crystal	space group	theory	remark	mean Fermi velocity [10⁵ m/s]
Au3Cd	Pm-3m	PW91	doubtful	11.32
BaSi	Cmcm	DFT (PBEsol)	doubtful	2.881
Ru2TaTi	Fm-3m	LDA (VWN)	-	3.368
STi	P-6m2	DFT (PBEsol)	-	2.226